Calculated properties

- monoclinic Sr₂GeS₄ in P2₁/m, Lu_Sr defect (site 2 of 2), 1 in every 8 substituted: WC (remark: doubtful: it includes the strain energy of another functional's geometry) energy of substitution 1.6 eV
- trigonal WVN₂ in P3m1: PBEsol+DMFT maximum dynamically screened moment of a d shell in the paramagnetic state 0.182 μB, largest unscreened (instantaneous) d-shell local moment 1.738 μB
- hexagonal GaCu₃Ca₂(101̄0) surface in P6₃/mmc, 4.6 Å thick film: HSE06 workfunction 2.6 eV
- orthorhombic AgPd₅Ca₆ in Cmmm, Ca_Pd⁰ defect (site 3 of 3), 36-site supercell: r²SCAN mean outward NN displacement Δr around the defect 0.231 angstrom, max. displacement of host atoms 0.269 angstrom
- SrS₃, (100)-oriented slab, ca. 13 Å thick: BEEF-vdW ionization potential 5.7 eV
- Cd3Zn2Se2Te3 in Imm2, (100) surface, 6.5 Å film: optB88-vdW calculated band gap Eg 1.3 eV
- tetragonal YMg₂Sr in P4/mmm: GGA-PBEsol bulk modulus B 30 GPa
- triclinic Ta₂ThO₇ in P1̄, V_Th⁰ defect, 40-atom host supercell, chemical potentials taken from the elemental phases: BEEF-vdW (remark: doubtful: it includes the strain energy of another functional's geometry) formation energy E_f 17.0 eV
- trigonal In₂PSb in P3m1, V_Sb⁰ defect (site 2 of 3), 36-site supercell: LDA calculated energy gap between occupied and unoccupied states 0.000 eV
- tetragonal GaAuBa₄ in P4/mmm, Y_Ba defect (next to 5 Ba and 4 Ga), 1 in every 16 substituted: r²SCAN DOS within ~0.4 eV of EF 0.902 states/eV per atom
- cubic ZnCa(110) surface in Pm3̄m, 20.4 Å thick film: mBEEF DOS within ~0.2 eV of EF 0.695 states/eV per atom
- cubic VRbN₂ in Fd3̄m, v_N⁰ defect, 32-site supercell: r²SCAN mean outward NN displacement Δr around the defect -0.093 angstrom, max. displacement of host atoms 0.166 angstrom